Compound	Symmetry	System	Functional	Remark	Result
HfSiO4	I41/amd	Al on Si's site, net spin 1 μB at charge 0 and 0 μB at charge -1	HISS	the same atoms are lower as another defect; the carrier changes its orbital on the way; from an extrapolated curve; such barriers missed their lab check, and real ones can be far lower	Eb,p (classical, CC diagram, q = -1 before capture) 0.01 eV
wurtzite CdS	-	P atom occupying a S lattice site, optimal growth conditions for doping, P at -0.24 eV and S at -1.53 eV on a chemical-potential scale where the pure elements are 0	r²SCAN+rVV10 with HSE06 band edges + a polaron self-interaction correction	not checked against measurements	formation energy E_f of the defect with charge 0 for a Fermi level at the top of the valence band 1.36 eV
Ni	Fm-3m	nitrogen interstitial at an edge dislocation with Burgers vector b = 1/2⟨110⟩, 1/2⟨110⟩(111) slip system, dislocation line along ⟨112⟩, one defect every 8.7 Å along the dislocation	r²SCAN on RPBE geometries	this method missed its lab check	segregation energy to the dislocation, sign chosen so that positive means attraction 0.66 eV
dissociative attachment of a free electron to SbHCl (gas phase, products SbCl⁻ and H)	-	-	r²SCAN-D4//ωB97X-D3(BJ)	not checked against measurements	thermochemical threshold Eth(0 K) 1.03 eV
diamond cubic Si	Fd-3m	N on Si's site next to Sn on Si's site, charge 0, spin 1/2, about C3v symmetry, nucleus: Si with 4 Si at 2.34 to 2.36 Å, 3.94 Å from the atom with the most spin, mean of 3 alike	PBEsol on HSE06 geometries	the isotropic part lacks core polarization	isotropic ²⁹Si hyperfine parameter A_iso -15.5 MHz; ²⁹Si dipolar hyperfine coupling T (A∥ = a_iso + 2T) -1.99 MHz
InN	-	Ru interstitial	r²SCAN with HSE06 band edges	an unsure finite-size correction; a lower state may be missing; less sure for a partly filled d or f shell; a charge may not be stable; this method missed its lab check	(3+/4+) CTL above the VBM 0.04 eV; (3+/4+) CTL below the CBM 0.64 eV
reaction Hf(N(CH3)2)(NH2)* → Hf(HN(CH3)2)(NH)* on Hf/N-terminated HfN(100)	-	-	RPBE//rev-vdW-DF2	this method puts whole depositions too far uphill; the program warned about an electronic state	ΔE of reaction with adsorbates at infinite separation 0.68 eV
Lu⁺ + I⁻ ion-pair channel in gas-phase electron–LuI collisions	-	-	CCSD(T)//ωB97X-D3(BJ)	not checked against measurements	thermochemical threshold Eth(0 K) 6.28 eV
In2O3 (bixbyite), (111) surface, no adsorbates	-	ligand transfer O* + SF4 → O-SF3* + F*, which hands F to a top In atom (originally bonded to 5 O), lateral cell area of 1.78 nm²	rev-vdW-DF2//r²SCAN+rVV10	not checked against measurements	binding energy of the reactant on the surface before reaction (negative if bound) -0.78 eV
polar orthorhombic (Pca21) ZrO2 with Gd on 6.25% of the cation sites and F on 3.12% of the anion sites	-	stress-free, one quasi-random Zr30Gd2O62F2 cell, uniform polarization reversal through the tetragonal structure	r²SCAN+rVV10	4f levels left out	average volume per cation in the transition-state structure 34.43 Å^3; computed band gap Eg (at the transition state) 4.6 eV
individual H2O molecule on an unsupported graphene monolayer containing a single-ring six-vacancy cluster with 6 N_C substitutions on its rim	-	in the physisorbed state	r²SCAN+rVV10	-	perpendicular distance d of the centre of mass from the sheet's central plane 1.57 Å; in-plane distance from the molecule's centre of mass to the defect centre 0.01 Å; angle between the line from the molecule's O to the mean of its H and the normal that points away from the sheet 180 degrees; Bader charge of the molecule -0.02 e; shortest interatomic distance between the molecule's hydrogen and the sheet's nitrogen 2.30 Å; longest O-H bond length in the molecule 0.971 Å
reaction Mo((CH3)3CN)2Cl2* + Zn(C2H5)2* → Mo((CH3)3CN)2Cl* + Zn(C2H5)2Cl* on Mo(110)	-	-	harmonic transition-state theory on optB88-vdW//rev-vdW-DF2	the same calculation in rev-vdW-DF2 missed its lab check on barriers; close to its periodic image, so may depend on the cell's size; the barrier may be far too high, as the path may not begin at the reactant's lowest pose; only an estimate, as no saddle converged; a reactant or product has no intact minimum	log10 of the forward rate constant in s⁻¹ at 200 °C, per site at unit coverages -2.0; log10 of the forward rate constant in s⁻¹ at 300 °C, per site at unit coverages 0.2; log10 of the forward rate constant in s⁻¹ at 400 °C, per site at unit coverages 1.8
isolated system of one neutral oxygen atom and one neutral argon atom	-	lowest state found, φ defined by V(r) = (Z_1Z_2e²/4πε_0r)φ(r)	scalar-relativistic r²SCAN	not checked against measurements	Coulomb screening factor for atoms 0.8 Å apart 0.0284; Coulomb screening factor for atoms 0.9 Å apart 0.0179; Coulomb screening factor for atoms 1 Å apart 0.0112; Coulomb screening factor for atoms 1.1 Å apart 0.00701; Coulomb screening factor for atoms 1.2 Å apart 0.00444; Coulomb screening factor for atoms 1.3 Å apart 0.00291
gaseous MgS⁻	-	doublet, anion of: magnesium monosulfide	ωB97X-D3(BJ)	-	net Hirshfeld charge on the Mg atom -0.10 e; net Hirshfeld charge on the S atom -0.89 e; spin population (Hirshfeld) of the magnesium atom 0.82; spin population (Hirshfeld) of the sulfur atom 0.18
the reaction CCN* → CN* + C* on Si-terminated tetragonal WSi2(112)	-	-	rev-vdW-DF2	not checked against measurements; the surface itself rearranges	ΔE of reaction with adsorbates at infinite separation 0.89 eV
a-Al2O3 with a surface OH coverage of 7.2 per nm²	-	Mo(CO)6 adsorbed on a full inhibitor layer of (dimethylamino)trimethylsilane (bound by SiMe3(NMe2) + H* → SiC3H9* + C2H7N; 2.7 per nm²), less one molecule per cell,, lateral cell area: 1.11 nm²	transition-state theory on optB88-vdW//r²SCAN+rVV10	not checked against measurements; one patch of a glass that a learned potential made; the slab has a lower form; with estimated vibrations	kB T² d ln k_des/dT for molecular desorption at 250 °C 0.74 eV; lg(k_des/s⁻¹), molecular desorption, T = 150 °C 7.6; lg(k_des/s⁻¹), molecular desorption, T = 250 °C 9.3; lg(k_des/s⁻¹), molecular desorption, T = 350 °C 10.4
3C-SiC (F-43m) with Al on 3.7% of the Si sites (1.8×10²¹ cm⁻³)	-	periodic array of neutral dopants, at the undoped r2SCAN lattice, no spin-orbit coupling	HSE06 on r²SCAN geometries	this method missed its lab check	m_opt (pristine host, rigid-band model, equal hole density) 0.690 m_e; bare plasma frequency ωp of the pristine host under rigid-band p-type doping to the same carrier density 1.89 eV
amorphous multicomponent oxide with In, Ga and Zn cations in a mole ratio of 1:2:1	-	O atom (bonded to 2 In and 2 Zn; 3.17 Å from the defect) at an O vacancy (charge 0; the missing O was bonded to 1 In, 2 Ga and 1 Zn; nearest metals Ga at 1.6 Å, In at 1.6 Å, Zn at 1.9 Å, Ga at 3.2 Å and Ga at 3.2 Å)	LAK on r²SCAN geometries	such values missed their lab check; a learned potential made the glass; includes a lasting rearrangement of the glass	¹⁷O NMR quadrupolar coupling parameter C_Q -2.56 MHz
surface step cyclo[CCHCHCHCH]* → cyclo[CCCHCHCH]* + H* on the Al-terminated θ-CuAl2(001) surface	-	-	harmonic transition-state theory on rev-vdW-DF2	this method missed its lab check on barriers; the surface itself rearranges	log₁₀ of the forward rate constant kf (s⁻¹) at 200 °C 0.8; log₁₀ of the forward rate constant kf (s⁻¹) at 300 °C 3.0; log₁₀ of the forward rate constant kf (s⁻¹) at 400 °C 4.6; lg(k_rev/s⁻¹) at 300 °C, site-normalised, unit coverages 4.7
gas-phase reaction Ru(C6H6) + Si(NH2)4 → RuH(NHSi(NH2)3)(C6H6)	-	second reactant: a molecular model of an amino group; surface modeled: silicon nitride	transition-state theory with Eckart tunneling on ωB97M-V//ωB97X-D3(BJ) (ωB97X-V for some structures)	not checked against measurements; in ωB97M-V at 300 °C it's limited by collisions, so only an upper bound; another of the model's groups binds in the highest saddle, which may lie too low; needs a change of spin, so may be far slower; overstated, as the saddle lies below the reactants	log10 of the singlet-channel high-pressure limiting rate coefficient in cm³ molecule⁻¹ s⁻¹ at 100 °C -9.5; log10 of the singlet-channel high-pressure limiting rate coefficient in cm³ molecule⁻¹ s⁻¹ at 200 °C -9.5; log10 of the singlet-channel high-pressure limiting rate coefficient in cm³ molecule⁻¹ s⁻¹ at 300 °C -9.5; log10 of the singlet-channel high-pressure limiting rate coefficient in cm³ molecule⁻¹ s⁻¹ at 400 °C -9.9
amorphous form of InGaZnO4	-	O atom (neighbours Ga at 1.96 Å (which has 3 O), Ga at 2.00 Å (5 O), Zn at 2.04 Å (4 O), In at 2.30 Å (5 O); 2.87 Å from the defect) at an O vacancy (charge +1; the missing O was bonded to 1 In, 2 Ga and 1 Zn; nearest metals Ga at 2.0 Å, In at 2.4 Å, Ga at 2.5 Å, Ga at 2.8 Å and Zn at 2.9 Å)	HSE06 on r²SCAN geometries	a learned potential made the glass; it may ionize in a larger cell; this form is never the stable one in HSE06	s-channel spin population in the atom's projector augmented-wave sphere 0.011 electrons; p component of the local spin magnetization in the PAW sphere 0.045 electrons
a-SiO2 with a surface OH coverage of 4.1 per nm²	-	reaction O-[C3H9Si]* + AlMe2(OiPr) → O-AlMe(OiPr)* + [C3H9Si]Me (AlMe2(OiPr) = isopropoxodimethylaluminium) at a full inhibitor layer of (dimethylamino)trimethylsilane (bound by SiMe3(NMe2) + H* → SiC3H9* + C2H7N; 2.8 per nm²), less one molecule per cell,, lateral cell area: 1.45 nm²	HSE06-D3(BJ)//r²SCAN+rVV10	not checked against measurements; one patch of a glass that a learned potential made; the slab has a lower form	ETS relative to the separated reactants 0.69 eV; activation energy from the adsorbed state 1.79 eV; energy of the adsorbed products relative to the separated reactants -1.37 eV; reaction energy from the separated reactants to the separated products -1.29 eV
polar orthorhombic (Pca21) Hf0.5Zr0.5O2	-	(001) film at 0% biaxial strain, one quasi-random Hf16Zr16O64 cell, single domain, axis 1 the long one and 3 along the polarization as counted from fluorite	r²SCAN+rVV10	-	clamped-ion piezoelectric constant e33 0.64 C/m2; e33, ionic part -2.16 C/m2; clamped-ion elastic constant C33 439 GPa
PdSr2	Pnma	r²SCAN meta-GGA geometry, axes labelled c, a, b from longest to shortest	r²SCAN + SOC	-	a-axis ρ₀λ figure of merit in the constant-mean-free-path approximation 43.8 ×10⁻¹⁶ Ω m²; ρ₀λ product along b (constant mean free path approximation) 49.2 ×10⁻¹⁶ Ω m²; ρλ along the c axis at constant λ 37.3 ×10⁻¹⁶ Ω m²; ρ×λ figure of merit (constant mean free path, from the isotropic average of the conductivity tensor) 42.9 ×10⁻¹⁶ Ω m²